Computed values

Within PBEsol on HSE06 geometries, the titanium–germanium complex (TiZr–GeZr) in monoclinic ZrO2 (space group P21/c) (+1 charge state, S = 1/2, symmetry close to C1) (remark: a lower, rearranged state exists) is found to have a net spin on all the Ge atoms of 0.00 electrons, a net spin on all the O atoms of 1.03 electrons, a net spin on all the Ti atoms of -0.03 electrons and a net spin on all the Zr atoms of -0.01 electrons.

The potassium–germanium complex (K_i–Ge_Si) in low quartz (SiO2) (0 charge state, S = 1/2, symmetry close to C1) was studied in DD-PBE0 on HSE06 geometries (remark: this charge is never the stable one), where its net spin on all the Ge atoms equals 0.52 electrons, its net spin on all the K atoms equals 0.00 electrons, its net spin on all the O atoms equals 0.47 electrons and its net spin on all the Si atoms equals 0.01 electrons.

A substitutional vanadium dopant in diamond-cubic Ge (measured lattice parameter, q = -1, total spin 1, roughly tetrahedral (Td)) was studied in DD-PBE0 on HSE06 geometries, where its net spin on all the Ge atoms equals -0.14 electrons and its net spin on all the V atoms equals 2.14 electrons.

Within r²SCAN on HSE06 geometries, germanium substituting for lanthanum (GeLa) in hexagonal La2O3 (space group P-3m1) (-2 charge state, S = 1/2, symmetry close to C1) (remark: this charge is never the stable one) is found to have a net spin on all the Ge atoms of 0.48 electrons, a net spin on all the La atoms of 0.17 electrons and a net spin on all the O atoms of 0.35 electrons.

S on O's site in α-quartz GeO2 (space group P3121) (charge +1, spin 1/2, about C1 symmetry) was studied in DD-PBE0 on HSE06 geometries (remark: a lower, rearranged state exists), where its net spin on all the Ge atoms equals -0.01 electrons, its net spin on all the O atoms equals 0.15 electrons and its net spin on all the S atoms equals 0.86 electrons.